Formula; Symmetry; Method; HSE06 minimum same-k energy spacing from the lowest conduction band to the next near the conduction band minimum (up to 5 eV) [eV]
Pb5Te4Se; I4/mmm, No. 139; HSE06; 0.36
Zn3MgSe4; I-42m, No. 121; HSE06; 1.16
MgB2O4; C2/c, No. 15; HSE06; 0.91
SnMgP2; I-42d, No. 122; HSE06; 0.14
In2CdGeN4; I-42m, No. 121; HSE06; 2.85